{"compound": "tetragonal LaSnO", "space_group": "P4/nmm, No. 129", "method": "DFT-PBEsol", "G [GPa]": 30, "E [GPa]": 78}
{"compound": "orthorhombic Y7SbS5", "space_group": "Cmcm, No. 63", "method": "r2SCAN+rVV10", "G [GPa]": 44, "E [GPa]": 113}
{"compound": "Nb2Tc", "space_group": "I4/mmm", "method": "DFT-r2SCAN", "G [GPa]": 100, "E [GPa]": 261}
{"compound": "rhombohedral Nb8Rh", "space_group": "R-3, No. 148", "method": "DFT-r2SCAN", "G [GPa]": 46, "E [GPa]": 129}
{"compound": "orthorhombic ZnW2O6", "space_group": "Pmn2_1, No. 31", "method": "r2SCAN+U", "G [GPa]": 74, "E [GPa]": 191}
{"compound": "tetragonal Ta3Tc", "space_group": "P4/mmm, No. 123", "method": "DFT-r2SCAN", "G [GPa]": 105, "E [GPa]": 274}
{"compound": "orthorhombic Cs2CeO3", "space_group": "Cmc2_1, No. 36", "method": "DFT-r2SCAN", "G [GPa]": 14, "E [GPa]": 37}
{"compound": "orthorhombic Ba2CdAs2", "space_group": "Ibam, No. 72", "method": "DFT-r2SCAN", "G [GPa]": 18, "E [GPa]": 46}
{"compound": "GdMg2Sn", "space_group": "P4/mmm", "method": "DFT-r2SCAN", "G [GPa]": 41, "E [GPa]": 99}
{"compound": "tetragonal Lu4AsS3", "space_group": "I4/mmm, No. 139", "method": "r2SCAN+rVV10", "G [GPa]": 61, "E [GPa]": 153}
{"compound": "tetragonal Fe3Co4Ge", "space_group": "P4/nmm, No. 129", "method": "DFT-r2SCAN", "G [GPa]": 111, "E [GPa]": 282}
{"compound": "tetragonal ThMg2Si2", "space_group": "P4/mmm, No. 123", "method": "DFT-r2SCAN", "G [GPa]": 60, "E [GPa]": 146}
{"compound": "orthorhombic HfZr4N6", "space_group": "Cmcm, No. 63", "method": "DFT-PBEsol", "G [GPa]": 110, "E [GPa]": 287}
{"compound": "monoclinic Sc2FeSi2", "space_group": "C2/m, No. 12", "method": "DFT-r2SCAN", "G [GPa]": 79, "E [GPa]": 191}
{"compound": "LiFeSi4O10", "space_group": "P2/c", "method": "r2SCAN+U", "G [GPa]": 36, "E [GPa]": 85}
{"compound": "monoclinic Bi7RuSb24S48", "space_group": "Cm, No. 8", "method": "r2SCAN+rVV10", "G [GPa]": 16, "E [GPa]": 41}
{"compound": "trigonal TlSb(PO4)2", "space_group": "P-3, No. 147", "method": "r2SCAN+rVV10", "G [GPa]": 32, "E [GPa]": 75}
{"compound": "orthorhombic V2BN", "space_group": "Cmcm, No. 63", "method": "DFT-r2SCAN", "G [GPa]": 219, "E [GPa]": 517}
{"compound": "monoclinic AgBi5Nb4O18", "space_group": "Cm, No. 8", "method": "DFT-r2SCAN", "G [GPa]": 50, "E [GPa]": 119}
{"compound": "orthorhombic TbCo2Ni3", "space_group": "Cmmm, No. 65", "method": "DFT-r2SCAN", "G [GPa]": 65, "E [GPa]": 171}
{"compound": "monoclinic Ca2TiWO6", "space_group": "P2_1/c, No. 14", "method": "r2SCAN+U", "G [GPa]": 87, "E [GPa]": 226}
{"compound": "monoclinic Sc11W12SbO48", "space_group": "P2/m, No. 10", "method": "r2SCAN+U", "G [GPa]": 98, "E [GPa]": 254}
{"compound": "orthorhombic ScCoGe2", "space_group": "Pbam, No. 55", "method": "DFT-r2SCAN", "G [GPa]": 77, "E [GPa]": 190}
{"compound": "tetragonal TiZn2In", "space_group": "P4/mmm, No. 123", "method": "r2SCAN+rVV10", "G [GPa]": 67, "E [GPa]": 168}